Computed values

r2SCAN run on CaCu2AgAs2 (P-3m1) finished: optical absorption per unit volume of a small spherical particle in water between 400 and 700 nm = 12 μm²/μm³, optical absorption per unit volume of a small spherical particle in water between 700 and 1350 nm = 10 μm²/μm³